Computed values

PBEsol gives a (100)-oriented In2Au surface in P4/nmm (3.5 Å slab) a density of states within about 0.2 eV of the Fermi energy of 0.396 states/eV per atom.